TiZr₂Ge₂ in P4/mbm, neutral titanium vacancy defect, 30-atom supercell by r2SCAN+D3(BJ) -> electronic DOS in a window of about ±0.4 eV centered on the Fermi energy 0.715 states/eV per atom
MnNb2S4Se2 in P3m1, Ti substituting for Nb (site 2 of 2), 1 in 8 by r2SCAN+rVV10 (remark: not the ground state) -> electronic DOS in a window of about ±0.4 eV centered on the Fermi energy 0.370 states/eV per atom, DOS spin polarization near E_F 41.26 %, net spin magnetization integrated over the cell 11.71 μB, highest spin moment of any atom 3.385 μB
InCd₆CuO₈ in P4̄2m, zinc dopant on a cadmium site (site 3 of 3), site fraction 1/12 by hybrid DFT (HSE06) -> electronic DOS in a window of about ±0.4 eV centered on the Fermi energy 0.103 states/eV per atom, DOS spin polarization near E_F -38.88 %, net spin magnetization integrated over the cell 1.582 μB, highest spin moment of any atom 0.711 μB
PtNb₇ in R3̄m, neutral niobium vacancy defect (site 3 of 3), 32-atom supercell by DFT (r2SCAN) -> electronic DOS in a window of about ±0.4 eV centered on the Fermi energy 0.867 states/eV per atom